HSE gives a Be–Ca defect pair (Be_{Ga}–Ca_{Ga}) in β-Ga2O3 (ground-state structure at each charge state q) (remark: not checked against measurements) a ΔV_rel (q = -1, E_F = E_V) of 4.8 Å3 and a defect relaxation volume in charge state -1 at E_F = E_CBM of -2.6 Å3.